Calculated properties

Compound; Case; Theory; Remark; Activation energy of non-dissociative desorption at 250 °C (Arrhenius) [eV]; log10(A_des / s⁻¹) for molecular desorption at 250 °C; 150 °C rate constant for desorption as the intact molecule, as log10(k/s⁻¹); 250 °C rate constant for desorption as the intact molecule, as log10(k/s⁻¹); 350 °C rate constant for desorption as the intact molecule, as log10(k/s⁻¹)
a-SiO₂ slab with 4.1 surface OH per nm²; "(cyclopentadienyl)tris(dimethylamido)hafnium adsorbed on a full inhibitor layer of acetic acid (bound by AcOH + OH* → C2H3O2* + H2O; 3.4 per nm²), less one molecule per cell,, surface cell area 1.45 nm²"; transition-state theory on r2SCAN+rVV10; "not checked against measurements; one patch of a glass that a learned potential made; the slab has a lower form; with estimated vibrations"; 0.81; 19.1; 9.4; 11.3; 12.5